Formula; Space group; System; Method; Remark; Result
CaGd2Ni2Sn7; Cmmm; (151) surface; r2SCAN meta-GGA; on (151), nearest to Ni; H2 dissociation barrier starting from the gas-phase molecule at the r2SCAN level 0.066 eV
ThMn2Si2 (thorium manganese silicide); I4/mmm, #139; (001) slab; r2SCAN meta-GGA; on the Th side of (001), nearest to Si and Th; "r2SCAN H2* dissociation barrier 0.17 eV; H2 dissociation barrier starting from the gas-phase molecule at the r2SCAN level 0.077 eV; DFT-r2SCAN transition-state energy for bond cleavage in H2 0.08 eV"
Li2BaSe2; I4/mmm; interstitial H; r2SCAN, against HSE06's band edges; -; "donor level below the CBM 1.00 eV; distance of the deepest charge transition level from the closer band edge 1.00 eV; energy of the defect's acceptor level (E_VBM = 0) 1.59 eV; E_f(H_i⁺, EF = E_VBM) 0.45 eV"
UPd2Ge2; I4/mmm; -; r2SCAN meta-GGA; -; ΔEf -0.6 eV atom⁻¹
As2ClNd5O10; C2/m, #12; -; HSE06 hybrid DFT; 4f levels left out; calculated smallest direct gap 4.55 eV
Al15Cu16S16SbSe16; C2, #5; -; HSEsol; -; ΔEf -0.8 eV atom⁻¹
Hf6Ni8Be15 intermetallic; Fm-3m, #225; -; r2SCAN meta-GGA; -; "ρ 8.54 g/cm^3; decomposition energy ΔEd (compound minus competing phases) -11 meV per atom; energy of cohesion 4.99 eV atom⁻¹; total DOS at the Fermi energy 0.54 per eV per atom"
NaNdO2 (sodium neodymium oxide); R-3m, #166; (10-14) slab; r2SCAN meta-GGA; 4f levels left out; IP 4.3 eV
BiGa2S4; P4/nnc; -; r2SCAN meta-GGA; -; static relative permittivity εr screening a point charge 14.1
Ba3Ga4O9 (barium gallium oxide); P-1, #2; (001) slab; r2SCAN meta-GGA; -; surface formation energy 0.8 J/m²
BiSe2; C2/m; -; HSE06 hybrid DFT; -; calculated band gap 1.1 eV
ErCu8Al4 intermetallic; I4/mmm, #139; -; r2SCAN meta-GGA; 4f moments left out; magnetic moment 0.0 μ_B/atom
Mo5Mn6Si8 (molybdenum manganese silicide); Pnma, #62; -; r2SCAN meta-GGA; -; "ρ 6.94 g/cm^3; decomposition energy ΔEd (compound minus competing phases) 6 meV per atom; energy of cohesion 4.87 eV atom⁻¹; total DOS at the Fermi energy 0.57 per eV per atom"
Pd8Ga2Te (palladium gallium telluride); C2/m, #12; -; r2SCAN meta-GGA; -; ΔEf -0.4 eV atom⁻¹
Hf3O13Pb4Te; R3m, #160; -; HSE06 hybrid DFT; -; "calculated smallest direct gap 3.29 eV; ρ 9.20 g/cm^3; decomposition energy ΔEd (compound minus competing phases) -10 meV per atom"
LaBi3Te6 (lanthanum bismuth telluride); P21/m, #11; (100) slab; r2SCAN meta-GGA; -; surface formation energy 0.2 J/m²
Zr2TaB6 (zirconium tantalum boride); P6/mmm, #191; -; r2SCAN meta-GGA; -; "elastic shear modulus 227 GPa; E-modulus 530 GPa"
FNaNiO4S; C2/c, #15; (100) slab; r2SCAN+U; -; IP 7.5 eV
La2InN (lanthanum indium nitride); Cmcm, #63; neutral v(N) center; r2SCAN meta-GGA; -; vacancy-induced change in total magnetic moment 0.00 Bohr magnetons
ordered PbTe0.5S0.5; R-3m, #166; -; r2SCAN meta-GGA; -; "ρ 7.80 g/cm^3; decomposition energy ΔEd (compound minus competing phases) 24 meV per atom; energy of cohesion 3.27 eV atom⁻¹"
kesterite Ag2Se4SiZn; -; -; r2SCAN meta-GGA; -; ΔEf -0.5 eV atom⁻¹
CsHf2(AsO4)3; R-3c; -; evGW0 from r2SCAN; -; minimum direct band gap (evGW0) 7.94 eV
Mo2C; Pbcn; reaction: uptake_O2; the RPA on a reaction (on r2SCAN's orbitals); -; RPA energy released on O2 uptake 5.84 eV per molecule
orthorhombic O4PV; Cmcm, #63; -; HSE06 hybrid DFT; -; magnetic moment 0.0 μ_B/atom
ThUCu4Si4 (thorium uranium copper silicide); P4/mmm, #123; neutral v(Cu) center; r2SCAN meta-GGA; -; vacancy-induced change in total magnetic moment 0.00 Bohr magnetons
half-Heusler NiSbZn; -; B(i) center; r2SCAN meta-GGA; -; "relaxation volume Ω_rel of an interstitial boron atom 17.2 Å^3; change in total magnetization of the cell upon insertion of one B atom 0.00 Bohr magnetons"
LaMnNi4 intermetallic; P-6m2, #187; -; r2SCAN meta-GGA; -; volume 15 Å^3/atom
LaPt2Zn4 intermetallic; P42/mnm, #136; -; r2SCAN meta-GGA; -; magnetic moment 0.0 μ_B/atom
BiScSe3 (bismuth scandium selenide); P21/m, #11; -; r2SCAN meta-GGA; no self-trapped carrier was found; "electron self-trapping energy 0.00 eV; self-trapping energy of a metal- or metalloid-centered electron polaron 0.00 eV"
Ba11In6O3 (barium indium oxide); I4/mcm, #140; (001) slab; r2SCAN meta-GGA; on the Ba side of (001), next to Ba and In; "r2SCAN N2* dissociation barrier 1.49 eV; N2 dissociation barrier starting from the gas-phase molecule at the r2SCAN level 0.86 eV; E_ads(dissociated N2, adjacent fragments, r2SCAN) -1.03 eV; DFT-r2SCAN transition-state energy for bond cleavage in N2 0.858 eV"
Nb3W2Mo4 intermetallic; I4/mmm, #139; -; r2SCAN meta-GGA; -; calculated band gap 0.0 eV
BaPd3Zn2 intermetallic; P6/mmm, #191; (20-21) slab; r2SCAN meta-GGA; -; workfunction 3.2 eV